crystal & symmetry & case & theory & isotropic component of the boron-11 hyperfine interaction [MHz] & A_dip(¹¹B) (A∥ = A_iso + 2A_dip) [MHz] & ¹¹B quadrupolar coupling constant CQ [MHz] & spin density integrated over the atom's Voronoi cell [electrons] \\
\hline
h-BN & P63/mmc & C on B's site next to C on B's site, at the measured lattice, charge +1, spin 1/2, about C2v symmetry, nucleus: B with 3 N at 1.44 to 1.47 Å, 2.5 Å from the atom with the most spin, mean of 2 alike & DD-PBE0 on HSE06 geometries & 1.56 & 1.35 & 3.51 & 0.024 \\